the PdS(101) surface in P4_2/mmc (6.0 Å thick film) was studied in r2SCAN, where its ⟨d_NN⟩ equals 2.301 Å, its slab thickness between the outermost nuclei equals 3.990 Å and its minimum atomic pair distance r_min equals 2.281 Å. A neutral Ca vacancy (site 1 of 2) in Ca2Au2PSb in P3m1 (24-atom cell, from the pure elements) was studied in PBEsol (remark: doubtful), where its formation energy E_f equals 2.8 eV. Within PBEsol, TaV3Cr2Co2 in I4mm is found to have a V/N of 12 Å³ per atom. A neutral strontium monovacancy (V_Sr) in SrRhGeSi2 in I4mm (25-atom simulation cell) was studied in r²SCAN+rVV10, where its electronic DOS in a window of about ±0.4 eV centered on the Fermi energy equals 0.409 states/eV per atom. the Au3Cu2(001) surface in Immm (22.5 Å thick film) was studied in HSE06 (remark: doubtful: it includes the strain energy of another functional's geometry), where its surface formation energy equals 1.0 J/m². As measured, Cu0.4Au0.6 (alloy) has a mean surface energy of 0.91 J/m² (1123 K). Ta2NbSb in P4_2/mmc was studied in r2SCAN, where its lattice parameter a equals 5.285 Å and its c-axis lattice parameter equals 5.251 Å. Within HSE06, the Cs2MoOBr5(100) surface in I4mm (11.2 Å thick film) is found to have a theoretical VBM–CBM gap of 2.4 eV. Within MGGAC, a sheet of At in Cmce (2 layers) is found to have a theoretical VBM–CBM gap of 1.5 eV.